Computed values

Crystal & System & Functional & Remark & Result \\
\hline
amorphous Al2O3 with 7.2 F per nm² & O atom (bonded to C, and to Al of the surface) of intact adsorbed acetylacetone (enol), coverage 0.90 per nm² & r2SCAN ΔSCF on r2SCAN+rVV10 geometries & not checked against measurements; one small patch, and a learned potential made the glass; the surface is metastable, as it has a lower form & core-level O 1s binding-energy shift (relative to O bonded to C in gaseous Hacac) 1.35 eV; initial-state part of the O 1s shift (relative to O bonded to C in gaseous Hacac) 1.95 eV; final-state (screening) part of the O 1s shift (relative to O bonded to C in gaseous Hacac) -0.60 eV \\
L12 ScRh$_{3}$ & cell and coordinates from the r²SCAN meta-GGA & PBEsol & - & ballistic conductance per area (across the (001) plane) 1.06 ×10¹⁵ S/m²; ballistic conductance per area (across the (110) plane) 1.02 ×10¹⁵ S/m²; ballistic conductance per area (across the (111) plane) 1.02 ×10¹⁵ S/m² \\
Be + In system (two neutral atoms in free space) & lowest-energy electronic solution found, vs. two non-interacting atoms & scalar-relativistic r2SCAN & not checked against measurements & interaction energy (0.9 Å apart) 61.97 eV; interaction energy (1 Å apart) 40.37 eV; interaction energy (1.1 Å apart) 27.04 eV; interaction energy (1.2 Å apart) 18.42 eV; interaction energy (1.3 Å apart) 12.62 eV; interaction energy (1.4 Å apart) 8.592 eV \\
organosilicate glass (SiCOH) with CH3/Si = 2/3 (Si$_{27}$C$_{18}$O$_{45}$H$_{54}$ model) & one HF molecule, bottleneck of one cell, d(center–nearest atom) = 1.49 Å in the unperturbed host, guest–host d$_{min}$ = 1.56 Å for H···O & r2SCAN+rVV10 & not checked against measurements; the glass is a bond-switching model; what the saddle joins is unconfirmed; a lower path may be missing; the top is approximate, as no saddle converged & barrier to permeation (highest point of the easiest path through the glass, relative to the free gas) -0.10 eV; barrier to diffusion (highest point of the easiest path through the glass, relative to the lowest site) 0.43 eV; zero-point correction to the barrier to permeation 0.08 eV \\
the reaction SiCH3* → CH3* + Si* on Si-terminated PtSi(011) (axes b < a < c) & - & optB88-vdW//rev-vdW-DF2 & the same calculation in rev-vdW-DF2 missed its lab check & activation barrier from the adsorbed reactant 1.46 eV \\
anatase-type TiO$_{2}$ with Te occupying 2 of the Ti sites in 8 formula units & one SQS supercell relaxed to zero stress, P$\bar{1}$ symmetry & r2SCAN+rVV10 & not checked against measurements & mean bond length of Ti 1.920 Å; effective coordination number of Ti 5.4; mean bond length of Te 1.967 Å; effective coordination number of Te 3.8 \\
an isolated pair of neutral Mg and Ta atoms & lowest electronic state found, relative to the separate atoms & scalar-relativistic r2SCAN & not checked against measurements & interaction energy (0.25 Å apart) 8333.7 eV; interaction energy (0.3 Å apart) 5293.7 eV; interaction energy (0.35 Å apart) 3518.7 eV; interaction energy (0.4 Å apart) 2439.9 eV; interaction energy (0.45 Å apart) 1743.2 eV; interaction energy (0.5 Å apart) 1266.3 eV \\
layered hexagonal GaN co-doped with 25 cat% Zn and 25 cat% Zr, held flat & fully relaxed, single Ga$_{24}$Zn$_{12}$Zr$_{12}$N$_{48}$ SQS & r2SCAN+rVV10 & not checked against measurements & lattice constant a 3.447 Å; lattice constant c 4.685 Å \\
vacuum-separated ZrO$_{2}$ ($\bar{1}$01) slab containing 8 cation layers and constructed from the monoclinic structure (space group P21/c) & relaxed in-plane lattice parameters, as-cut surface areas, clean surfaces & one-shot HSE06 on r2SCAN+rVV10 orbitals and geometries & not checked against measurements; the k-mesh can miss a band edge & electron affinity (from the bulk band edge, mean of both faces) 2.25 eV \\
S substituting for Si at the coincidence interface of tetragonal MoSi2(110) with two sheets of graphene & substituting on the most compressed Si site, one solute atom per 0.71 nm², matched at 4:13 surface cells, rotated by 13.9°, graphene strained by 2.1% and 1.8% & r2SCAN+rVV10 & not checked against measurements; an idealized interface, with no sites tried inside the graphene & segregation energy from a substitutional site in bulk MoSi2 (negative if bound) -0.58 eV \\
a-In–Ga–Zn–O with cation ratio In:Ga:Zn = 1:1:2 & Zn atom (bonded to 4 O; 2.41 Å from the defect) at an O vacancy (charge 0; the missing O was bonded to 2 Ga and 1 Zn; nearest metals Ga at 1.6 Å, Ga at 1.6 Å, Zn at 2.4 Å, Zn at 3.2 Å and Zn at 3.6 Å) & r2SCAN & not checked against measurements; a learned potential made the glass; with the core hole its sign may differ & initial-state Zn 1s binding-energy shift (relative to its element's mean in the defect-free film) 0.54 eV; initial-state Zn 1s binding-energy shift (relative to the same atom without the defect) 0.62 eV \\
HfO$_{2}$ on indium-terminated (001) InP & P atom (bonded to 4 In at 2.58 to 2.67 Å; 1.8 Å into the InP from the interface) in a stack & HSE06 ΔSCF & atoms' shifts narrowly missed their lab check; one small model of the interface & core-level P 2p binding-energy shift (relative to the mean line inside the InP) 0.08 eV \\